C_O + F near the interface of amorphous SiO2 on amorphous InGaZnO4, 1.7 Å into the amorphous InGaZnO4 from interface 1
functional: TASK
remark: one site in one model; a metastable level in HSE06; the glass itself may hold the carrier; the passivant doesn't stay bonded at the defect; includes a wider rearrangement of the stack; an unsure charge correction; the same calculation in HSE06 missed its lab check
(+4/+3) charge transition level above the a-InGaZnO4 VBM: 0.83 eV

substitutional Mg on an Ga site near the amorphous HfO2/amorphous InGaZnO4 interface, 3.1 Å into the amorphous InGaZnO4 from interface 1
functional: HSE06 hybrid DFT
remark: one site in one model; a metastable level; the glass itself may hold the carrier; involves a charge at which the stack's own anions bond to each other; this method missed its lab check
(+1/0) charge transition level above the a-InGaZnO4 VBM: 1.81 eV

Ga vacancy with added 2 H near the interface of amorphous Al2O3 on amorphous InGaZnO4, 2.2 Å into the amorphous InGaZnO4 from interface 1
functional: HISS
remark: one site in one model; a metastable level in HSE06; the passivant doesn't stay bonded at the defect; includes a wider rearrangement of the stack; an unsure charge correction; the same calculation in HSE06 missed its lab check
(0/-1) charge transition level above the a-InGaZnO4 VBM: 1.39 eV